Simulation summary

Ni₃CuIn₂ (space group No. 187) by GGA-PBEsol -> density of states N(E) averaged over approximately E_F ± 0.2 eV 0.489 states/eV per atom, Voigt–Reuss–Hill shear modulus 56.13 GPa, Young's modulus (Voigt–Reuss–Hill average) 146.9 GPa, c11 217.9 GPa, c12 97.72 GPa, c13 75.05 GPa
ZrVC (space group R3m), on the lattice of ZrTiC by GGA-PBEsol -> density of states N(E) averaged over approximately E_F ± 0.2 eV 0.930 states/eV per atom, average v_F 2.685 10⁵ m/s, polarization-averaged intraband plasma energy 3.864 eV, in-plane Drude plasma frequency 3.788 eV, Drude plasma frequency for light polarized along c 4.011 eV, orientationally averaged ρλ figure of merit 10.68 10⁻¹⁶ Ω m²
TaRuNiAl (space group No. 99) by GGA-PBEsol -> density of states N(E) averaged over approximately E_F ± 0.2 eV 0.822 states/eV per atom, average v_F 3.490 10⁵ m/s, Voigt–Reuss–Hill shear modulus 66.54 GPa, Young's modulus (Voigt–Reuss–Hill average) 180.6 GPa, c11 279.8 GPa, c12 149.4 GPa
NaSnSi (space group No. 129) by GGA-PBEsol -> density of states N(E) averaged over approximately E_F ± 0.2 eV 0.300 states/eV per atom, polarization-averaged intraband plasma energy 5.244 eV, in-plane Drude plasma frequency 6.381 eV, Drude plasma frequency for light polarized along c 1.036 eV, orientationally averaged ρλ figure of merit 19.76 10⁻¹⁶ Ω m², in-plane ρλ product 13.70 10⁻¹⁶ Ω m²